Computed values

Within r2SCAN+rVV10, wurtzite AlN doped with 8.33% Y on the cation sites ((0001) film, -2% epitaxial strain, one Al44Y4N48 SQS supercell) is found to have a mean Born effective charge of Al (perpendicular to c) of 2.55 e, a mean Born effective charge of Al (along c) of 2.68 e, a mean Born effective charge of Y (perpendicular to c) of 3.25 e, a mean Born effective charge of Y (along c) of 3.32 e, a mean Born effective charge of N (perpendicular to c) of -2.61 e and a mean Born effective charge of N (along c) of -2.74 e.